First-principles data

At the DFT (r2SCAN) level, triclinic magnesium gallium fluoride (MgGaF5) (P-1) shows a volume per atom of 11.8 Å³ per atom. According to r2SCAN+rVV10, against HSE06's band edges, the hydrogen interstitial (H_{i}) in monoclinic Cu1 Ga1 Ge2 P4 (Pc) has a donor ionization energy ΔED from the conduction band edge of 0.55 eV, an acceptor CTL w.r.t. VBM of 0.72 eV, an ionisation energy of the defect's deepest level with respect to the closer band edge of 0.55 eV and a formation energy of interstitial H⁺ with the Fermi level at the valence band maximum of 1.24 eV. At the HSE06+D3 level, tetragonal ordered BeSe0.5S0.5 (I-42d) shows a volume per atom of 15.0 Å³ per atom. According to DFT (r2SCAN), monoclinic Co1 Ga2 Nb9 O48 Sc9 Ta3 (P2) has a bulk modulus K of 191 GPa. According to r2SCAN+rVV10, CsRb2Br2Cl (I4/mmm) has a net magnetic moment μ of 0.00 μB per atom. At the DFT (r2SCAN) level, hexagonal tantalum molybdenum carbide (TaMoC2) (P63/mmc) shows a shear modulus of 167 GPa and an E-modulus of 430 GPa. At the DFT (r2SCAN) level, cubic Mg-Pd-Sn compound MgPdSn (F-43m) shows a shear modulus of 29.8 GPa and an E-modulus of 80.2 GPa. At the the study of doping limits (r2SCAN, against HSE06's band edges) level, hexagonal cesium yttrium selenide (CsYSe2) (P63/mmc) shows a p-type Fermi-level pinning energy above the valence-band maximum of -0.35 eV and an n-type pinning energy below the CBM of -0.82 eV. According to hybrid DFT (HSE06), orthorhombic F1 I3 Zn2 (Cmc21) has a calculated band-gap energy of 3.03 eV. According to r2SCAN+rVV10, hexagonal molybdenum iridium silicide (Mo3Ir3Si) (P63/m) has a bulk modulus K of 311 GPa. At the DFT (r2SCAN) level, MgBeO2 (I-42d) shows a crystallographic density Dx of 3.00 g/cm^3 and a cohesive energy of the solid of 5.62 eV per atom. According to r2SCAN+rVV10, the (11-20) surface of Na2TaNbTe4 (P-6m2) has a VBM depth below vacuum of 3.99 eV. At the r2SCAN, against HSE06's band edges level, interstitial Ni in scheelite-type HfSiO4 (I41/a) shows a donor ionization energy ΔED from the conduction band edge of 1.96 eV, an acceptor CTL w.r.t. VBM of 5.64 eV and an ionisation energy of the defect's deepest level with respect to the closer band edge of 3.18 eV. According to r2SCAN+rVV10, rhombohedral As3 In3 Mg1 Te1 (R3m) has a bulk modulus K of 53 GPa. At the r2SCANh level, monoclinic Ag6 Al11 Cu6 S24 Tl1 (C2) shows a calculated band-gap energy of 1.68 eV. At the DFT (r2SCAN) level, trigonal Hf3 O8 Te1 (P-3) shows a mean specific surface energy of the Wulff polyhedron of 0.39 J m⁻², a relative area of the most exposed facet family in the Wulff construction of 70 %, a flatness of the equilibrium crystal shape of 4.55, a degree of elongation of the equilibrium particle shape of 1, a Wulff shape sphericity Ψ of 0.61 and a 5 nm particle formation energy of -3.025 eV per atom. At the G0W0 with the Bethe-Salpeter equation (from r2SCAN) level, tetragonal rubidium lead iodide (RbPb2I5) (I4/mcm) shows a calculated G0W0+BSE optical gap of 3.08 eV, a lowest direct excitonic transition energy from G₀W₀ and the Bethe–Salpeter equation of 3.17 eV and a calculated exciton binding energy included in the optical gap of 0.23 eV. According to r2SCAN+U, Mg4CoV3P16O48 (P1) (remark: the magnetic order is undecided) has a net magnetic moment μ of 0.08 μB per atom. At the DFT (r2SCAN) level, tetragonal copper gallium hafnium sulfide (CuGaHfS4) (P4122) shows a crystallographic density Dx of 5.44 g/cm^3, a ΔE vs. competing phases of 98 meV atom⁻¹ and a cohesive energy of the solid of 4.64 eV per atom. According to r2SCAN+rVV10, orthorhombic cesium molybdenum sulfide (Cs2MoS4) (Pnma) has a crystallographic density Dx of 3.55 g/cm^3 and a cohesive energy of the solid of 4.03 eV per atom. At the r2SCAN+rVV10 level, Hg2Zn3Sn5P10 (Fdd2) shows a bulk modulus K of 73 GPa. According to DFT (r2SCAN), monoclinic barium titanium nitride (BaTiN2) (P21/c) has a crystallographic density Dx of 4.92 g/cm^3, a ΔE vs. competing phases of 15 meV atom⁻¹ and a cohesive energy of the solid of 5.58 eV per atom. At the DFT (r2SCAN) level, Cd4Nb3SbO14 (R-3m) shows an enthalpy of formation of -2.16 eV per atom. According to hybrid DFT (HSE06), Ag2BeGeS4 (Pc) has a net magnetic moment μ of 0.00 μB per atom.